Computed values

Formula	Case	Theory	Remark	non-dissociative adsorption energy (negative if bound) [eV]
clean W(110) surface	HfI4 adsorbed on a full inhibitor layer of (dimethylamino)trimethylsilane (bound by SiMe3(NMe2) → SiC5H14N* + ½ H2; 2.0 per nm²), 1.48 nm² supercell	r2SCAN+rVV10	not checked against measurements; it binds more strongly between the inhibitors	-0.46
amorphous SiO2 with 4.1 OH per nm²	dichlorobis(cyclopentadienyl)hafnium adsorbed on a full inhibitor layer of (dimethylamino)trimethylsilane (bound by SiMe3(NMe2) + H* → SiC3H9* + C2H7N; 2.8 per nm²), less one molecule per cell,, 1.45 nm² cell	HSE06-D3(BJ)//r2SCAN+rVV10	not checked against measurements; one patch of a glass that a learned potential made; the slab has a lower form	-0.95
Ru(0001), with a quarter layer of O in hcp hollows (2×2)	tricarbonyl(2,3-dimethylbutadiene)ruthenium adsorbed, 1.01 nm² cell	optB88-vdW//r2SCAN+rVV10	not checked against measurements	-2.82
β-Si3N4(0001) with 6.0 OH and 6.0 NH per nm²	dichlorobis(cyclopentadienyl)hafnium adsorbed, 1.50 nm² cell	HSE06-D3(BJ)//r2SCAN+rVV10	not checked against measurements; the slab has a lower form	-0.89